Calculated properties

Formula; Space group; System; Theory; Remark; Result
α-cristobalite SiO2(101) with 4.9 NH2 per nm²; -; band of the symmetric N-H stretch of NH2 bonded to Si (2 modes per cell) at the reacting site after the step N-H* + HfCl4 → N-HfCl3* + HCl, 1.6 nm² cell; DFT (PBEsol); "such values missed their lab check in r2SCAN+rVV10; one of several forms of this termination; the product may have lower forms"; ω_harm (intensity-weighted mean) 3389 cm⁻¹
Si-Si bond cleavage in Si(OH)₃-SiH₂F (a cluster model of silicon) by HF in aqueous solution; -; 3 further explicit waters, etchant at 1 mol/L, associative path; ωB97M-V/SMD//B3LYP-D4; this method missed its lab check; "overall free-energy barrier ΔG‡ (25 °C, largest climb from the reactants or any earlier minimum) 74.0 kJ/mol; lg(k/s⁻¹) per bond from Eyring theory at 25 °C and c(etchant) = 1 mol/L -0.2; log_10 of the per-bond second-order Eyring rate constant (M⁻¹ s⁻¹) at 25 °C in the dilute limit -0.2"
intermetallic OsAl; Pm3̄m, #221; Cd_{Os} defect, rich limits set by the pure elements or spontaneous vacancies, ignoring other compounds; optB86b-vdW on r2SCAN geometries; not checked against measurements; "dissolution energy of Cd from bulk Cd (Os-rich) 1.05 eV; dissolution energy of Cd from bulk Cd (Al-rich) 0.31 eV"
monoclinic (P21/c) Hf0.5Zr0.5O2 with Sc on 12.5% of the cation sites and W on 6.25% of the cation sites; -; stress-free, one quasi-random Hf13Zr13Sc4W2O64 cell; r2SCAN+rVV10; -; "angle between the a and c axes of the monoclinic cell (β) 99.1 °; V per cation 34.21 Å^3"
PtAl; P213; free-standing 0.73 nm thick (100) film, 6 atomic layers, both faces Al/Pt-terminated and cut 0.92 Å above the next Al/Pt layer, with 4.2 N atoms/nm² adsorbed in an ordered layer on the top face; r2SCAN meta-GGA; the adsorbed layer is unstable against desorbing as molecules; "geometry-optimised interlayer separation (layers 1 and 2 from the top) 0.771 angstrom; geometry-optimised interlayer separation (layers 2 and 3 from the top) 1.639 angstrom; geometry-optimised interlayer separation (layers 3 and 4 from the top) 0.809 angstrom"
bare Pd(111); -; "surface Pd atom (bonded to 9 Pd, and to N of the adsorbate; 0.1 Å above the adsorbate-free surface's top heavy atom; one of 2 alike) beside the adsorbed product of the step N2H4 → NHNH2* + H* (N2H4 dissociates at a bond to H), coverage 0.95 per nm²"; r2SCAN+rVV10; the product may have lower forms; "shortest Pd-Pd bond distance 2.72 angstrom; max. Pd-Pd bond distance 2.82 angstrom; substrate–adsorbate bond distance d(Pd–N) 2.12 angstrom"
octafluorocyclobutane adsorbed on bare β-Si3N4(0001); -; coverage 0.67 per nm², intact; r2SCAN+rVV10; "the surface is metastable, as it has a lower form; at best metastable, as a reacted form is lower in r2SCAN+rVV10"; "Bader net charge on the adsorbed molecule or its fragments -0.05 e; vacuum level shift upon adsorption -0.48 eV"
gaseous SiH3(StBu); -; name: (tert-butanethiolato)silane; binary-encounter-Bethe (BEB) theory on G0W0 levels//ωB97X-D3(BJ); this method missed its lab check; total electron-impact ionization cross section at the peak 20.2 Å²
a-As₂Se₃; -; reaction Se-Se + HCl → Se-Cl + H-Se of one molecule with one Se-Se bond, at one 2.35 Å bond picked as typical, with the attacked Se bonded to 1 Se and 1 As, and the leaving Se to 1 Se and 1 As at an angle of 103° to the bond; r2SCAN+rVV10; a learned potential made the glass; "zero-point energy correction to the pre-reaction complex energy (relative to the free gas and the empty glass) 0.03 eV; ZPE-corrected minus uncorrected reaction energy (both measured from the free gas and the empty glass) 0.05 eV"
the reaction Si2H6* → SiH3SiH2* + H* on Si-terminated NbSi2(10-12) precovered with 6.5 Br per nm²; -; 1.53 nm² cell; harmonic transition-state theory on optB88-vdW//rev-vdW-DF2; "the same calculation in rev-vdW-DF2 missed its lab check on clean surfaces' barriers; the surface itself rearranges; the layer rearranges into a higher form than its reference, and a lower one may exist; an adsorbed state may be short-lived; the saddle has no imaginary mode on a rigid slab; DFT didn't follow the whole path"; log10 of the reverse rate coefficient in s⁻¹ per surface site at 300 °C, for unit coverages of the reacting species 4.7
monoclinic zirconium dioxide; P2₁/c, #14; Ir_{Zr} defect, net spin 1 μB at charge -2 and 0 μB at charge -3; HSE06 hybrid DFT; "one charge is never the lowest (negative U); the host also self-traps holes; such values missed their lab check"; emission linewidth at 0 K for hole capture by the -3 charge state 0.48 eV
ZnSe (zinc selenide); -; Bi_{Se} defect; DD-RSH-CAM; "spin-orbit coupling matters here, and is left out; this method missed its lab check"; "(+3/+1) CTL above the VBM 0.36 eV; (+3/+1) CTL below the CBM 2.72 eV; (+1/0) CTL above the VBM 1.02 eV; (+1/0) CTL below the CBM 2.06 eV; (0/-1) CTL above the VBM 1.60 eV; (0/-1) CTL below the CBM 1.48 eV"
GaN (gallium nitride); -; Li_{Ga}–S_{N}, net spin 2 μB at charge +1 and 1 μB at charge 0; HSE06 hybrid DFT; "from an extrapolated curve; such values missed their lab check"; "relaxation energy in charge state +1, from the equilibrium geometry of charge state 0 0.56 eV; Huang–Rhys factor in charge state +1, starting from the geometry of charge state 0 14"
(437̄1) twin–matrix interface in TaN (structure type WC); -; -; PBEsol + Landauer transport; "the same calculation in r2SCAN missed its lab check on pure metals' clean boundaries; a lower structure may exist; sensitive to the cell, as the crystal has few channels"; "specific resistance 117 fΩ m²; average probability of electron reflection 84.1 %; Landauer conductance per unit area 0.007169 ×10¹⁵ S/m²"
bare wurtzite ZnO(10-10); -; band of the Mo-O stretch of O bonded to Mo (one mode per cell) at the reacting site after the step MoO2Cl2 → MoO2Cl* + Cl*, 1.3 nm² cell; rev-vdW-DF2; the product may have lower forms; average interatomic distance in the bonds that stretch 1.678 angstrom
amorphous In-Ga-Zn oxide (In:Ga:Zn = 2:1:3); -; "In atom (neighbours O at 2.08, 2.10, 2.15, 2.23, 2.25 and 2.43 Å; nearest metal Zn at 2.83 Å; 2.58 Å from the defect) at interstitial H (charge +1; as a hydroxyl; nearest metals In at 2.6 Å, Ga at 2.6 Å, In at 2.7 Å, In at 3.1 Å and In at 3.2 Å)"; r2SCAN meta-GGA; "not checked against measurements; a learned potential made the glass; includes a lasting rearrangement of the glass; without the cell's charged background, about 0.2 eV higher per unit of positive charge; with the core hole its sign may differ"; "initial-state In 1s core-level binding energy shift relative to the In average in the defect-free film -0.02 eV; In 1s binding energy shift in the initial-state approximation, relative to the same atom without the defect -0.33 eV"